Simulation summary

Sc4Cu3Au2 (C2/m); r²SCAN; reflectance (450 nm): 40 %; reflectance (550 nm): 43 %; reflectance (633 nm): 54 %; reflectance (650 nm): 55 %